Computed values

PBEsol run on Co3NiGe2 (Pm), sheared by +1.5% between the [100] and [010] axes finished: electronic density of states near the Fermi level (within about 0.4 eV) = 0.941 states/eV per atom, spin polarization near the Fermi level = -24.33 %, largest on-site spin moment = 0.654 Bohr magnetons, total energy per atom referenced to zero strain = 0.697 meV/atom, shearing stress = 1.316 GPa
PBE+D3(BJ) run on ReMo3Se8 (Imm2) finished: electronic density of states near the Fermi level (within about 0.4 eV) = 0.229 states/eV per atom